First-principles data

Within r2SCAN+U+rVV10 shifted to the HSE06 gap, CuCo2Cl6 (C2/c) is found to have a computed E_onset − Eg of 0.02 eV, an optical absorption edge at 10 μm⁻¹ (direct transitions only) of 2.52 eV, a direct absorption coefficient at 589 nm of 0.00 per μm and a theoretical maximum power conversion efficiency of a 0.5 μm thick solar cell from direct absorption of 14.2 %. Mg2Ag4In3 (R-3m) was studied in DFT (r2SCAN), where its hyperbolic spectral bandwidth Δ(ħω) equals 0.00 eV and its mean imaginary dielectric constant ε₂ due to interband transitions at wavelengths of 800 to 2500 nm equals 30.